Computed values

Calculations on the Co-Pd compound CoPd [Pmma] with SevenNet-0 (machine-learned potential) yield a ΔE_mix vs. P63/mmc Co and P63/mmc Pd of 78.89 meV atom⁻¹.